LAK run on orthopyroxene-type manganese metagermanate (remark: in its own antiferromagnetic order) finished: magnetic moment = 0.0 μB/atom
rev-vdW-DF2 run on nickel tantalate (NiTa₂O₆) [P4₂/mnm] (remark: in its own antiferromagnetic order) finished: magnetic moment = 0.0 μB/atom